Simulation summary

Within HSEsol, Mg5CdPt4Au2 (space group I4/mmm, no. 139) (under 10 GPa pressure) is found to have a DOS within ~0.4 eV of EF of 0.192 states/eV per atom. Within TASK, MgHg2Cl6 (space group C2/m, no. 12) is found to have a conduction-band effective mass of 0.69 m_e. ZrTiCSe (space group P-6m2, no. 187) was studied in LAK, where its heat of formation equals -1.17 eV per atom. Within r²SCAN, PdAu (space group R-3m, no. 166) is found to have a density of 15.55 g/cc, an average nearest-neighbour interatomic distance of 2.830 angstrom, an a-axis lattice constant of 2.850 angstrom and an average nearest-neighbor distance at the 12-coordinate Au site of 2.840 angstrom.